Simulation summary

With DFT-r2SCAN, we obtain for monoclinic CsK2AlO3 (C2/m, #12) a quadrupole coupling size (Al) of 10.3 MHz and a highest NQR line (Al) of 3.08 MHz.

Calculations on tetragonal ordered Ti2Ga0.5Al2.5 (P4/m, #83) with DFT-r2SCAN yield a quadrupole coupling size (Ga) of 35.0 MHz and a highest NQR line (Ga) of 17.5 MHz.